Compound, Case, Theory, Remark, Spin-up areal resistance [fΩ m²], Spin-down specific resistance [fΩ m²]
Co in the core of a Σ7 (0001) twist GB in hexagonal close-packed Ru, "on Ru sites, solute coverage 2.26 atoms/nm²", LDA + Landauer transport, the same calculation in r2SCAN missed its lab check on pure metals' clean boundaries; what a magnetic solute adds depends strongly on the functional; the functionals differ on the solute's moment; may not be converged; its magnetic state is unsure, 1.22, 1.22
Σ13 (431)[-111] symmetric tilt grain boundary in CsCl-type RuAl, -, r2SCAN + Landauer transport, this method missed its lab check on pure metals' clean boundaries, 2.33, 2.63